alpha-quartz SiO2 in P3221, Ga on Si's site next to Sn on Si's site, charge 0, spin 1/2, about C1 symmetry, nucleus: Si with 4 O at 1.60 to 1.62 Å, 3.79 Å from the atom with the most spin | PBEsol on HSE06 geometries | ∫(ρ↑ − ρ↓) dV over the atom's Voronoi cell: -0.001 electrons
zinc-blende GaP, P-on-Ga antisite defect (PGa), charge -1, spin 1/2, about C3v symmetry, nucleus: P with 1 P at 2.29 Å and 3 Ga at 2.35 to 2.36 Å, 2.29 Å from the atom with the most spin, mean of 3 alike | DD-PBE0 on HSE06 geometries | ∫(ρ↑ − ρ↓) dV over the atom's Voronoi cell: 0.127 electrons
HfZrO4 in Pc, W on Hf's site, polar orthorhombic phase, Hf and Zr in alternate (001) planes, charge +1, spin 1/2, about C1 symmetry, nucleus: W with 7 O at 1.93 to 2.21 Å, part of the defect and with the most spin | PBEsol on HSE06 geometries | ∫(ρ↑ − ρ↓) dV over the atom's Voronoi cell: 0.675 electrons
3C-SiC, B-B pair (BC–BC), 3C polytype, charge -1, spin 1/2, about C2v symmetry, nucleus: Si with 4 C at 1.88 to 1.89 Å, 4.79 Å from the atom with the most spin, mean of 2 alike | r²SCAN on HSE06 geometries | ∫(ρ↑ − ρ↓) dV over the atom's Voronoi cell: 0.008 electrons